Crystal & Method & Remark & lg(k$_{fwd}$/s⁻¹) at 200 °C & lg(k$_{fwd}$/s⁻¹) at 300 °C & lg(k$_{fwd}$/s⁻¹) at 400 °C & log10 of the reverse reaction rate per site in s⁻¹ at unit coverages and 300 °C \\
\hline
CH$_2$CHCH(CH$_2$)O* → CH$_2$CCH(CH$_2$)O* + H* on Ir(100) & harmonic transition-state theory on rev-vdW-DF2 & this method missed its lab check on barriers & 9.3 & 10.0 & 10.5 & 7.7 \\